First-principles data

MS0 gives C-site Si (next to 3 Ta and 3 V) in C2CrTaV (No. 160) (1 out of 14) (remark: doubtful: it includes the strain energy of another functional's geometry) a substitutional energy of 3.6 eV. PBEsol gives Ti-site Te in geikielite (magnesium titanate) (1 out of 8) a substitutional energy of 7.5 eV. PBEsol gives Ni-site Au in Al3CoCuNi (No. 99) (1 out of 4) a substitutional energy of 1.0 eV. PBEsol gives Ga-site Zn in Ga3LaRu2 (No. 191) (1 out of 18) a substitutional energy of 0.5 eV. MACE-MPA-0 (machine-learned potential) predicts that Mg-site In in CuMgY (No. 57) (1 out of 8) has a substitutional energy of -0.7 eV. HSE06+D3(BJ) predicts that As substituting for Se (site 6 of 6) in TiSnTaSe6 (P3m1) (1 in 24) (remark: doubtful) has a substitutional energy of 1.2 eV. PET-OMat-S (machine-learned potential) gives Sn-site In in AlLa9Sn2 (No. 123) (1 out of 4) a substitutional energy of 0.7 eV. r2SCAN+D3(BJ) gives N-site P in BiN2Sc4Sn (No. 187) (1 out of 8) a substitutional energy of 1.6 eV. HSE06 gives C-site P in CNTa2 (No. 187) (1 out of 8) a substitutional energy of 0.3 eV. LDA predicts that Hf-site Bi in Ag2CsHfRbSe4 (No. 3) (1 out of 4) (remark: doubtful: it includes the strain energy of another functional's geometry) has a substitutional energy of 5.0 eV. HSE06 gives In substituting for Pd (next to 4 Ca and 8 Pd) in CaTaPd6 (P4/mmm) (1 in 24) a substitutional energy of 0.3 eV. PBEsol predicts that La substituting for Hf in HfV2O7 (Pa-3) (1 in 4) has a substitutional energy of 2.8 eV.